Task: estimate the HSE06+BSE result for InClBr$_2$ [Cm, No. 8].
Answer: binding energy of the first direct exciton 0.910 eV, lowest bright exciton energy 3.220 eV and refractive index at 589 nm including excitonic effects 2.084

Q: What does HSE06+BSE give for AsOF [P2$_1$, No. 4]?
A: The binding energy of the first direct exciton is 1.122 eV, the lowest bright exciton energy is 4.427 eV and the refractive index at 589 nm including excitonic effects is 1.943.

Q: What does HSE06+BSE give for AlB$_4$N$_5$ [I-4m2, No. 119] (-2.25% biaxial strain in the (001) plane, other dimensions held)?
A: The binding energy of the first direct exciton is 0.390 eV and the refractive index at 589 nm including excitonic effects is 2.138.

Task: estimate the HSE06+BSE result for Li$_3$TaS$_4$ [P-43m, No. 215].
Answer: binding energy of the first direct exciton 2.128 eV and lowest bright exciton energy 2.728 eV

Q: What does HSE06+BSE give for FrTl$_2$Cl$_3$ [I4/mmm, No. 139]?
A: The binding energy of the first direct exciton is 0.719 eV, the lowest bright exciton energy is 3.443 eV and the refractive index at 589 nm including excitonic effects is 2.100.

Task: estimate the HSE06+BSE result for RaSnF6 [R-3] (at a pressure of 6 GPa).
Answer: binding energy of the first direct exciton 1.880 eV, lowest bright exciton energy 6.356 eV and refractive index at 589 nm including excitonic effects 1.629

Task: estimate the G0W0+BSE result for Li$_2$NaTaS$_4$ [P-42m, No. 111].
Answer: binding energy of the first direct exciton 2.034 eV, lowest bright exciton energy 4.349 eV and refractive index at 589 nm including excitonic effects 1.760

Task: estimate the HSE06+BSE result for Ag$_2$HfCl$_2$Br$_4$ [C2/m, No. 12].
Answer: binding energy of the first direct exciton 0.849 eV, lowest bright exciton energy 2.735 eV and refractive index at 589 nm including excitonic effects 2.269

Q: What does HSE06+BSE give for KAuCl2 [C2/m]?
A: The binding energy of the first direct exciton is 2.326 eV and the refractive index at 589 nm including excitonic effects is 1.752.

Q: What does HSE06+BSE give for AlInV2O8 [C2/m]?
A: The binding energy of the first direct exciton is 1.278 eV, the lowest bright exciton energy is 3.699 eV and the refractive index at 589 nm including excitonic effects is 2.126.

Task: estimate the HSE06+BSE result for H$_6$O$_2$ICl [R3m, No. 160] (-1% biaxial strain in the (0001) plane).
Answer: binding energy of the first direct exciton 0.751 eV, lowest bright exciton energy 4.877 eV and refractive index at 589 nm including excitonic effects 1.799

Q: What does HSE06+BSE give for CsKH$_2$I$_4$ [I422, No. 97] (on the lattice of CsRbH2I4)?
A: The binding energy of the first direct exciton is 0.716 eV and the refractive index at 589 nm including excitonic effects is 2.123.

Task: estimate the HSE06+BSE result for ferroelectric LiTaO$_3$ [R3c, No. 161] (+1.5% uniaxial strain along [0001]).
Answer: binding energy of the first direct exciton 0.562 eV and refractive index at 589 nm including excitonic effects 2.360
When unstrained LiTaO3 (R3c) is measured, the refractive index is 2.175 (single crystal, at 589 nm).

Task: estimate the HSE06+BSE result for CsRb$_2$SbF$_6$ [R3, No. 146].
Answer: binding energy of the first direct exciton 1.855 eV, lowest bright exciton energy 3.818 eV and refractive index at 589 nm including excitonic effects 1.659

Task: estimate the HSE06+BSE result for Na2HfO3 [C2/c].
Answer: binding energy of the first direct exciton 0.848 eV, lowest bright exciton energy 4.289 eV and refractive index at 589 nm including excitonic effects 1.784

Task: estimate the HSE06+BSE result for CsLuScF$_7$ [Amm2, No. 38] (remark: doubtful).
Answer: binding energy of the first direct exciton 2.854 eV, lowest bright exciton energy 5.946 eV and refractive index at 589 nm including excitonic effects 1.606